Simulation summary

formula	symmetry	system	functional	remark	surface energy [J/m2]
K2ThRu4Si2P2	I4/mmm	(001) surface	r²SCAN+rVV10	-	0.18
orthorhombic La3GaSe6	Cmc2_1, No. 36	(221) slab	r²SCAN+rVV10	-	0.61
In19AlSb4As16	P1	(-112) surface	r2SCAN	-	0.47
tetragonal Be4GeS6	I-42d, No. 122	(103) slab	r2SCAN	may be polar	0.75
Ca2NiSi3	Fddd	(112) surface, no spin	r2SCAN	-	1.10
orthorhombic TaW3Ir4Pt4	Amm2, No. 38	(011) slab	r2SCAN	-	2.69
monoclinic CoGeSe	P2_1/c, No. 14	(100) slab, no spin	r²SCAN+rVV10	-	1.06
K2NiF4-type C2S	I4/mmm, No. 139	(001) slab	r2SCAN	-	0.90
tetragonal CsNa2VS4	I-42m, No. 121	(101) slab, another cut	r2SCAN	perhaps lowered by a distortion	0.38
tetragonal ZrZn2Al	P4/mmm, No. 123	(113) slab	PBEsol	-	1.95
monoclinic LiCu3ZnSi2S7	Cc, No. 9	(010) slab	r2SCAN	-	0.51
monoclinic trititanic acid	Cm, No. 8	(100) slab	r2SCAN	-	0.30
cubic ThMnCu4	F-43m, No. 216	(100) slab	r2SCAN	-	1.55
triclinic LaBi10AuTa4O28	P1, No. 1	(001) slab	r2SCAN	-	0.59
RbCuTe	P4/nmm	(111) surface	r²SCAN+rVV10	perhaps lowered by a distortion	0.22
monoclinic palladium disulfide	P2_1/c, No. 14	(100) slab	r²SCAN+rVV10	-	0.24
orthorhombic BeZn2Si3As6	Pna2_1, No. 33	(010) slab	r2SCAN	-	0.70
tetragonal Sc2W5O2	I4/mmm, No. 139	(001) slab	r²SCAN+rVV10	-	1.20
orthorhombic YPd4Cu6Au2	Immm, No. 71	(031) slab	r2SCAN	-	1.50
Zr2Fe3Pd	R-3m	(01-12) surface	r2SCAN	-	2.21
orthorhombic CaBe2As2	Pnma, No. 62	(001) slab	r²SCAN+rVV10	-	0.98
trigonal Sc2Ga4O9	P-3c1, No. 165	(10-10) slab	r2SCAN	-	1.32
orthorhombic Sc2GeTe	Cmcm, No. 63	(010) slab	r2SCAN	-	0.14
tetragonal LiLa2CuO2Se2	P4/nmm, No. 129	(103) slab	r2SCAN	-	0.69